amorphous HfO2 surface with an OH density of 6.7 nm⁻², reaction C8H11O2Si* + H2O → C8H12O3Si + H* at a full inhibitor layer of trimethoxy(phenyl)silane (bound by SiPh(OMe)3 + H* → SiC8H11O2* + CH4O; 2.5 per nm²), supercell area 1.19 nm², p_gas = 10 Pa
functional: transition-state theory on HSE06-D3(BJ)//r2SCAN+rVV10
remark: r2SCAN+rVV10 missed its lab check on layers' densities and losses; a higher saddle may lie on the way; one patch of a glass that a learned potential made; with estimated vibrations
base-10 logarithm of the unimolecular rate constant from the adsorbed state in s⁻¹ at 250 °C: 0.6

clean (110) surface of tungsten, tetrakis(dimethylamido)hafnium adsorbed on a full inhibitor layer of (dimethylamino)dimethyl(3,3,3-trifluoropropyl)silane (bound by SiMe2(C2H4CF3)(NMe2) → SiC6H13NF3* + CH3*; 1.3 per nm²), less one molecule per cell,, 1.48 nm² supercell
functional: optB88-vdW//r2SCAN+rVV10
remark: not checked against measurements
molecular adsorption energy (negative if bound): -2.51 eV

bare Cu(111), reaction Cu-[C4H11Si]* + HfCl4 → Cu-HfCl3* + [C4H11Si]Cl at a full inhibitor layer of butylsilane (bound by SiH3(nBu) → SiC4H11* + ½ H2; 6.1 per nm²), 1.48 nm² cell, gas at 10 Pa
functional: transition-state theory on optB88-vdW//r2SCAN+rVV10
remark: not checked against measurements; a surface atom is drawn up, over an unknown barrier; from a constrained structure, not a true saddle; with estimated vibrations
base-10 logarithm of the unimolecular rate constant from the adsorbed state in s⁻¹ at 250 °C: -52.6

amorphous SiO2 surface with an OH density of 4.1 nm⁻², reaction [C4H12NSi]* + RuCpEt(CO)2 → [C4H12NSi]Ru(C5H5)Et(CO)* + CO (RuCpEt(CO)2 = dicarbonyl(cyclopentadienyl)(ethyl)ruthenium) at a full inhibitor layer of bis(dimethylamino)dimethylsilane (bound by SiMe2(NMe2)2 + H* → SiC4H12N* + C2H7N; 2.1 per nm²), 1.45 nm² supercell
functional: r2SCAN+rVV10
remark: not checked against measurements; from a constrained structure, not a true saddle; one patch of a glass that a learned potential made; the slab has a lower form
ΔETS (vs. separated reactants): 1.80 eV
energy barrier with respect to the adsorbed state: 2.58 eV

clean (0001) surface of ruthenium, reaction Hf(NMe2)4 → C8H23HfN4* + H* (by C-H scission; Hf(NMe2)4 = tetrakis(dimethylamido)hafnium) at a full inhibitor layer of 1-hexene (bound by BuCHCH2 → C6H11* + ½ H2; 4.4 per nm²), supercell area 1.57 nm², p_gas = 10 Pa
functional: transition-state theory on rev-vdW-DF2//r2SCAN+rVV10
remark: not checked against measurements; assumes that the H is carried off; the inhibitors move aside, over an unknown barrier; with estimated vibrations
log10 of the net rate per site in s⁻¹ at 150 °C, for this reaction in the absence of competing ones: -31.5
log10 of the net rate per site in s⁻¹ at 250 °C, for this reaction in the absence of competing ones: -26.7
log10 of the net rate per site in s⁻¹ at 350 °C, for this reaction in the absence of competing ones: -23.5

TiN (100), bare, reaction [C4H9S]* + Ru(cymene)(chd) → [C4H9S]Ru(cymene)* + chd (Ru(cymene)(chd) = (1,3-cyclohexadiene)(p-cymene)ruthenium) at a full inhibitor layer of butanethiol (bound by BuSH → C4H9S* + ½ H2; 5.6 per nm²), less one molecule per cell,, supercell area 1.78 nm², p_gas = 10 Pa
functional: transition-state theory on optB88-vdW//r2SCAN+rVV10
remark: not checked against measurements; from a constrained structure, not a true saddle; its electronic state is in doubt; the final products' energy is unknown; the reference layer relaxed to a lower form; with estimated vibrations
log10 of the net rate per site in s⁻¹ at 150 °C, for this reaction in the absence of competing ones: -43.3
log10 of the net rate per site in s⁻¹ at 250 °C, for this reaction in the absence of competing ones: -35.5
log10 of the net rate per site in s⁻¹ at 350 °C, for this reaction in the absence of competing ones: -30.2

amorphous Al2O3 surface with an OH density of 7.2 nm⁻², reaction GeCl4 → GeCl3* + Cl* (with one of the surface's OH pulled off it and onto the Ge, so that the unit has no bond to the surface), 1.11 nm² supercell
functional: HSE06-D3(BJ)//r2SCAN+rVV10
remark: r2SCAN+rVV10 missed its lab check on barriers; a lower path may exist; one patch of a glass that a learned potential made; the saddle may be that of another motion; the slab has a lower form
ΔETS (vs. separated reactants): -0.11 eV